DFT results

Calculations on a Cl atom (bonded to Zn; accepting an H bond from O; one of 2 alike) of intact adsorbed ZnCl2 on α-cristobalite SiO2(101) with 4.9 single silanols per nm² (coverage 0.61 per nm²) with HSE06 ΔSCF on r2SCAN+rVV10 geometries (remark: its lab check passed, but had no case like this) yield an E_B(Cl 2p3/2) (adsorbate-free surface E_vac = 0, calibrated to one experimental line) of 204.30 eV. Calculations on Mo(CO)6 adsorbed on a full inhibitor layer of methanesulfonic acid (bound by MeSO3H + OH* → CH3SO3* + H2O; 3.6 per nm²) on amorphous Al2O3 with 7.2 OH/nm² (simulation cell cross-section 1.11 nm²) with rev-vdW-DF2//r2SCAN+rVV10 (remark: not checked against measurements; one patch of a glass that a learned potential made; the slab has a lower form) yield an energy change on adsorption of the intact molecule (negative if bound) of -0.32 eV. With RPBE//r2SCAN+rVV10, we obtain for the reaction Al(CO)* + CO(g) → Al(CO)2* at the added Al atom (originally bonded to 5 F) on α-AlF3(01-12) with one added AlF3 unit (1.92 nm² cell) (remark: not checked against measurements; a state may be metastable) a reaction energy for uptake of the ligand of 0.49 eV. With HSE06 on r2SCAN+rVV10 geometries, we obtain for tetragonal (P42/nmc) HfO2 with Er on 12.5% of the cation sites and compensating vacancies on 3.12% of the O sites (stress-free, one quasi-random Hf28Er4O62 cell) (remark: not checked against measurements; the tetragonal cell is distorted, and is tetragonal only on average; 4f levels left out) a calculated bandgap energy (counting any defect levels) of 6.01 eV. Calculations on self-trapped holes (a peroxide at charge +2) in amorphous In-Zn oxide (In:Zn = 2:1) (on atoms within a few Å of an O site at the top of the valence band, originally bonded to Zn at 1.90 Å, Zn at 2.06 Å, In at 2.19 Å, In at 2.34 Å) with DFT-HSE06 (remark: a learned potential made the glass; not checked against measurements, and a related check on crystals missed; one site in one model) yield a (+2/0) defect level below the bottom of the conduction band of 1.02 eV and a (+2/0) defect level above the top of the valence band of 0.92 eV. Calculations on the reactant complex of the gas-phase oxidative addition Ru(dmbd)(CO)2 + NH3 → RuH(dmbd)(NH2)(CO)2 (singlet; dmbd: 2,3-dimethylbutadiene) with ωB97X-D3(BJ) yield a length of the N–H bond that is cleaved in the reaction of 1.01 angstrom, a N–H Mayer BO (bond cleaved in the reaction) of 0.97, a Ru–N distance (bond formed in the reaction) of 2.23 angstrom, a Ru-N Mayer bond order (bond formed by the reaction) of 0.35, a Ru–H distance (bond formed in the reaction) of 2.73 angstrom and a Ru-H Mayer bond order (bond formed by the reaction) of 0.00. Calculations on an O atom (bonded to 3 In and 1 Ga; 3.40 Å from the defect) at an O vacancy holding one H (charge -1; as H on metal; the missing O was bonded to 1 In, 1 Ga and 2 Zn; nearest metals In at 1.4 Å, In at 2.1 Å, In at 2.1 Å, Zn at 3.0 Å and Ga at 3.4 Å) in a-In–Ga–Zn–O with cation ratio In:Ga:Zn = 4:2:3 with DFT-r2SCAN (remark: such values missed their lab check; a learned potential made the glass; metals trap two of the electrons, and in HSE06 such forms are almost never as stable as charge +1; the sign means little, as η is near 1) yield a ¹⁷O quadrupolar coupling constant C_Q of -1.45 MHz and an EFG tensor asymmetry of 0.90. Calculations on EtOH adsorbed on bare Si(100), with buckled dimers (p(2×2)) (coverage 0.85 per nm², intact) with ωB97M-V//r2SCAN+rVV10 (remark: the same calculation in r2SCAN+rVV10 missed its lab check) yield an adsorption energy (negative if bound) of -1.44 eV.